Calculated properties

Calculations on the (100) face of Sr4As2O (space group #139) (4.8 Å thin film) with GGA-PBEsol yield an E_vac − E_CBM of 1.98 eV.
With GGA-PBEsol, we obtain for the (100) face of GaInAg2Se4 (space group #82) (15.0 Å thin film) an E_vac − E_CBM of 5.29 eV.